* pristine p(2×2)-reconstructed Si(100) with buckled dimers, Mg atom (in C5H5Mg; bonded to 5 C, and to 2 Si of the surface) of the adsorbed product of the step MgCp2 → Mg(C5H5)* + C5H5*, adsorbed at an areal density of 0.85/nm²: PBEsol ΔSCF on r2SCAN+rVV10 geometries (remark: not checked against measurements; the product may have lower forms) core-level Mg 2p3/2 binding-energy shift relative to Mg bonded to 10 C in gaseous MgCp2 -1.53 eV
* bare RuAl(110), Mg atom (bonded to 2 C, and to 2 Ru and 2 Al of the surface) of intact adsorbed MgCp2, coverage 1.00 per nm²: RPBE ΔSCF on r2SCAN+rVV10 geometries (remark: not checked against measurements; partly dissociated, with a bond stretched by over 18%; at best metastable, as a reacted form is lower) core-level Mg 2p3/2 binding-energy shift (relative to Mg bonded to 10 C in gaseous MgCp2, after adding the adsorbate-free surface's work function) -2.08 eV
* bare MgO(100), surface Mg atom (bonded to 5 O, and to O of the adsorbate; 0.1 Å above the adsorbate-free surface's top heavy atom) beside intact adsorbed AlMe2(OiPr), coverage 0.71 per nm²: HSE06 ΔSCF on r2SCAN+rVV10 geometries (remark: its lab check passed, but had no case like this) Mg 2p3/2 binding energy shift relative to the substrate peak 0.42 eV